Simulation summary

Formula & Symmetry & Case & Functional & Remark & Result \\
\hline
gaseous Zr(MeCp)2Me(OMe)⁺ & - & doublet, cation of: methoxo(methyl)bis(methylcyclopentadienyl)zirconium & ωB97X-D3(BJ) & - & shortest distance from the central zirconium atom to a ligand carbon atom 2.448 Å; longest Zr–C distance from the central atom to a ligand 2.681 Å; Zr–O interatomic distance 1.913 Å; C-Zr-MeCp angle 105 degrees; C–Zr–O angle 85 deg; MeCp-Zr-MeCp angle 131 degrees \\
gas-phase reaction CF3CHCHC(CF3)O → CF2CCHC(CF3)O + HF & - & - & PBE0-D3(BJ) & - & imaginary frequency of the transition state (magnitude) 1583 1/cm; C–H distance in the transition state, breaking bond 1.322 Å; C–F distance in the transition state, breaking bond 2.039 Å; F···H distance in the TS geometry (bond making) 1.206 Å \\
gas-phase dissociative electron attachment e⁻ + Zr(OEt) → Zr⁻ + OEt & - & - & B2GP-PLYP-D3(BJ)//ωB97X-D3(BJ) & not checked against measurements; spin-contaminated; an atom's spin-orbit lowering may be too small; a structure keeps a stray imaginary mode & thermodynamic threshold (T = 0 K) 4.64 eV \\
magnesium oxide MgO & Fm-3m, no. 225 & 1/2[1-10](110) slip, under 3% compressive strain along the plane's normal, counting the work against that constant stress & PBEsol on r2SCAN geometries & not checked against measurements & unstable stacking-fault energy, relaxed only along the normal 1437 mJ/m² \\
Y & P6_3/mmc, no. 194 & (0001) extrinsic stacking fault & PBEsol on r2SCAN geometries & not checked against measurements & planar fault energy 102 mJ/m² \\
a vacancy of N at the 180° domain wall on (21-30) in wurtzite AlN & - & an IDB* with a kink every 2½ cells, whose step moves those kinks, charge +3, one defect per 82 Å² of wall & r2SCAN on r2SCAN+rVV10 geometries & not checked against measurements & total barrier to moving the same area of domain wall with no defect present 1.027 eV \\
gaseous AlC6H16NO in the saturated vapor over solid Al2(dmae)2(Me)4 & - & molecular crystal, space group Pccn, 4 formula units per primitive cell, hypothetical packing copied from the In analogue & PBE0-D4//rev-vdW-DF2 & the same calculation in rev-vdW-DF2 missed its lab check on differences between like compounds; melting and decomposition are ignored; this method overstates metal-organics' vapor pressures, on average over tenfold & gas-phase mole fraction at the 1 Torr saturation temperature 0.00010 \\
baddeleyite-type HfO2 & - & (V_O + F_O) complex, on the O site with 4 Hf neighbours at a mean 2.20 Å and the O site with 3 Hf neighbours at a mean 2.08 Å, net spin 1 μB at charge 0 and 0 μB at charge -1 & HISS & this method missed its lab check & (0/−) defect level above the top of the valence band 6.13 eV; (0/−) defect level below the bottom of the conduction band 0.44 eV \\
rutile TiO2 with 2 Ga_Ti and 1 V_O per 24-f.u. cell & - & lowest arrangement found, stress-free, space group Amm2, the ideal rutile cell's axes a ≤ b & DFT (LDA) & not checked against measurements & lattice parameter a 4.549 Å; lattice constant b 4.549 Å; c-axis length 2.924 Å; cell volume divided by the number of formula units 30.26 Å3; maximum lattice angle deviation from 90° 0.6 deg \\
gas-phase protolysis Ru(dmpd)2 + HCOOH → Ru(HCOO)(dmpd) + Hdmpd & - & Hdmpd: 2,4-dimethyl-1,3-pentadiene, dmpd: 2,4-dimethylpentadienyl & PW6B95-D3(BJ)//ωB97X-D3(BJ) & the same calculation in ωB97M-V missed its lab check on activation energies; the saddle lies below the separated products; part of the path wasn't followed, so the barrier may be higher & singlet TS enthalpy relative to isolated reactants (T = 298 K) 39.9 kJ/mol \\
bixbyite In2O3 & Ia-3 & Ge on In's site next to N on O's site, charge +3, spin 1/2, on the In site with 6 O at a mean 2.19 Å, about C1 symmetry, nucleus: O with 1 N at 1.35 Å and 2 In at 2.30 to 2.33 Å, 1.35 Å from the atom with the most spin & r2SCAN on HSE06 geometries & in a test radical the isotropic part was over 25% off the all-electron value & ¹⁷O isotropic hyperfine coupling constant -38.2 MHz; A_dip(¹⁷O) (A∥ = A_iso + 2A_dip) -39.2 MHz \\
overall ALD reaction Ru(PF3)5(g) + 15 H2(g) → Ru(s) + 5 PH3(g) + 15 HF(g) & - & - & ωB97M-V with measured sublimation enthalpies & this method missed its lab check & 298 K reaction enthalpy 9.56 eV \\
a-InGaZnO4 (cooling rate 3 K/ps) & - & O atom (bonded to 1 In, 1 Ga and 2 Zn; 3.38 Å from the defect) at interstitial H (charge -1; as a hydroxyl; nearest metals Ga at 2.4 Å, In at 2.6 Å, Ga at 2.7 Å, Ga at 2.9 Å and Zn at 3.1 Å) & DFT (r2SCAN) & not checked against measurements; a learned potential made the glass; metals trap two of the electrons, and in HSE06 such forms are almost never as stable as charge +1; without the cell's charged background, about 0.2 eV higher per unit of positive charge; with the core hole its sign may differ & initial-state oxygen 1s core-electron binding energy minus its mean value in the film without defects -0.13 eV; O 1s binding energy shift in the initial-state approximation, relative to the same atom without the defect -0.46 eV \\
clean CoSi2(111) with the surface stacking sequence Si/Co/Si & - & Ta atom (in C8H24N4Ta; bonded to 4 N, and to Co and Si of the surface) of reacted Ta(NMe2)5 (split into C8H24N4Ta (on Co and Si) and C2H6N (on Si)), coverage 0.91 per nm² & r2SCAN ΔSCF on r2SCAN+rVV10 geometries & its lab check passed, but had no case like this; its calibration, in a metal, may not carry over; other products may be lower; less sure for a transition metal in a compound & Fermi-referenced Ta 4f7/2 XPS binding energy calibrated to a single measured peak 24.23 eV \\
TiSi2 & Fddd & Cl trapped at a vacancy of Ti, Cl next to 4 Ti and 6 Si, one Si atom moved from its own site to a site of Ti, including the vacancy's formation, Cl taken from Cl2 gas, removed Ti referred to the pure element & DFT (r2SCAN) & not checked against measurements & solution energy E_sol excluding zero-point energy 4.94 eV; zero-point-corrected energy of solution ΔE_sol 4.96 eV \\
water-solvated MoO2(OH)-OMoO2OH & - & before any attack on the bond shown by the dash & B3LYP-D4/C-PCM & - & internuclear distance of the scissile Mo–O bond to the leaving group 1.880 Å \\
CsCl-type RuGa & - & r2SCAN structure & r2SCAN+SOC & - & ρ₀λ figure of merit in the constant-mean-free-path approximation 5.92 ×10⁻¹⁶ Ω m² \\
tantalum nitride TaN & P-6m2, no. 187 & WC-type structure, in biaxial tension in (0001), equal strains in the plane, free along its normal & DFT (r2SCAN) & not checked against measurements; approximate; only a few wavevectors were tested & critical true stress σc (phonon instability occurs first) 65.9 GPa; critical biaxial engineering strain εc for the first instability 15.2 % \\
CH3CH(ad) → CH3C(ad) + H(ad) on β-Mo2N(001) (Mo/N-terminated) & - & - & rev-vdW-DF2 & - & C–H distance in the transition state, breaking bond 1.43 Å; magnitude of the imaginary vibrational wavenumber at the saddle point, slab kept rigid 616 1/cm; net atomic Bader charges summed over the adsorbate in the transition state -0.88 e; ΔZPE‡ (forward) -0.07 eV \\
cleavage of the Si–O bond by aqueous OH⁻ in the Si(OH)3-OSi(OH)F2 cluster model of SiO2 & - & 3 further explicit waters, etchant at 1 mol/L, associative path & ωB97M-V/SMD//B3LYP-D4 & this method missed its lab check & reactant complex (RC) electronic energy relative to infinitely separated reactants -138.0 kJ/mol; ΔEel(separated reactants → TS1, Si–O formation + 2 H transfers) -68.6 kJ/mol; E_elec rel. to isolated reactants (INT, adduct) -113.8 kJ/mol; Eel(TS2, Si–O cleavage) − Eel(separated reactants) -89.5 kJ/mol; E_elec(PC) rel. to isolated reactants -124.2 kJ/mol \\
MoF6 adsorbate on the Si termination of hexagonal MoSi2(10-11) & - & - & detailed balance with unit sticking on rev-vdW-DF2 & this method missed its lab check on binding energies; the surface itself rearranges & log10 of the thermal desorption rate constant k_des in s⁻¹ at 200 °C -3.7; log10 of the thermal desorption rate constant k_des in s⁻¹ at 300 °C -0.5; log10 of the thermal desorption rate constant k_des in s⁻¹ at 400 °C 1.8 \\
(001)-oriented ferroelectric BaTiO3 film (P4mm) sandwiched between short-circuited iridium-terminated IrAl(001) electrodes & - & 16 cation planes thick, ending in TiO2 below and BaO above, CsCl-type IrAl strained to fit the film, abrupt single-domain model & TASK on r2SCAN+rVV10 geometries & not checked against measurements; the electrode is strained by up to 6.2%; carriers spilled into the film in r2SCAN+rVV10, so barriers and fields reflect a pinned band edge, not the interface; such voltages were far off in lab checks, mostly with the wrong sign & (φn^top − φn^bottom)/e at zero displacement field 0.11 V \\
gas-phase dissociative electron attachment e⁻ + InMe2(OiPr) → InMe2⁻ + OiPr & - & - & B2GP-PLYP-D3(BJ)//ωB97X-D3(BJ) & not checked against measurements & thermodynamic threshold (T = 0 K) 2.28 eV \\
gas-phase electron-impact dissociative ionization TaHF + e⁻ → F⁺ + TaH + 2e⁻ & - & - & CCSD(T)//ωB97X-D3(BJ) & not checked against measurements; includes a large, rough spin-orbit shift; a ground state's spin is unsure & thermodynamic threshold (T = 0 K) 23.62 eV \\
Al_Hf–V_O pair at the 180° domain wall lying in the (100) plane of the polar o-phase (Pca2₁) of Hf0.5Zr0.5O2 & - & with the tetragonal pattern kept and the polar layers in register, cations ordered in planes that alternate along c, charge +1, defect at (0, 0, 0) and (0.25, -0.25, -0.25) of the non-polar parent's cell, 3-fold O site, one defect per 51 Å² of wall, wall moving with oxygen staying in its cation tetrahedron & HSE06 on r2SCAN+rVV10 geometries & not checked against measurements; depends on the cell's width & total barrier to moving the same area of domain wall with no defect present 0.297 eV \\
Sn on S's site in free-standing monolayer 2H-WS2 & - & - & rev-vdW-DF2 & such values missed their lab check & (−/2−) defect level above the top of the valence band 2.32 eV; (−/2−) defect level below the bottom of the conduction band -0.46 eV; vacuum-aligned ε(-1/-2) -3.61 eV \\
a regular Si-O bond near the interface of amorphous SiO2 on amorphous InGaZnO4 & - & 0.1 Å into the amorphous InGaZnO4 from interface 2, total charge 0, reaction: Si-O + H2 → Si-H + H-O & HISS & one path at one site in one model; an end point may not be fully relaxed; the path dips below its end; the products have a lower arrangement; not checked against measurements & FS energy referenced to the separated reactants, neutral site and gas-phase H2 1.58 eV \\
Hf0.5Zr0.5O2 (polar orthorhombic Pca2₁) doped with Er on 6.25% of the cation sublattice and charge-balanced by vacancies on 1.56% of O sites & - & (111) film at 0% biaxial strain, one quasi-random Hf15Zr15Er2O63 cell, single domain, axis 1 the long one and 3 along the polarization as counted from fluorite & DFT (r2SCAN) & not checked against measurements & substrate-clamped piezoelectric constant d33,f in the out-of-plane direction -2.02 pm/V \\
3-layer H-MoTe2 with AbA CaC AbA stacking & - & sites lettered from the bottom, anions in capitals, in an applied vertical field D/ε0, positive upward, atoms held fixed & r2SCAN+rVV10 & not checked against measurements & area-normalized OOP electronic polarizability over ε_0 (slope of the potential step ΔV vs. applied field) 18.88 Å \\
dissociation of adsorbed HBr into adsorbed Br and H on Si-terminated tetragonal WSi2(112) & - & - & harmonic transition-state theory on optB88-vdW//rev-vdW-DF2 & the same calculation in rev-vdW-DF2 missed its lab check on barriers & 200 °C forward rate constant, log10(k/s⁻¹) 12.3; 300 °C forward rate constant, log10(k/s⁻¹) 12.2; 400 °C forward rate constant, log10(k/s⁻¹) 12.2; log10(k_rev/s⁻¹) at 300 °C, per site at unit coverages -3.4; log10 of the reactive sticking coefficient at 300 °C -0.1 \\
Σ3 [1-10] tilt ATGB in fcc Ag with (55-7) and (-1-13) terminating planes & - & - & DFT (r2SCAN) & not checked against measurements; may depend on the cell's size & reversible work of separation into plain, relaxed crystal faces 1.69 J m-2 \\
aqueous cleavage of the Sn-O bond of Sn(OH)3-OGa(OH)2(H2O) (a cluster model of an oxide of In, Ga, Zn or Sn, such as IGZO or ITO) by water & - & 3 further explicit waters, in pure water, hydrolysis & r2SCAN-D4/SMD//B3LYP-D4 & this method missed its lab check; the change with temperature is unreliable; the metal has fewer neighbors than in many solids, so may react far more easily than its film; the metal may hold too few waters; ωB97M-V's barriers on metals are below measured ones; forms with a further bridge, which can be much lower, were left out & log10 of the reaction rate per bond in 1/s from the Eyring equation for pure water at 80 °C 6.3; log10 of the reaction rate per bond in 1/s from the Eyring equation for pure water at 160 °C 7.4 \\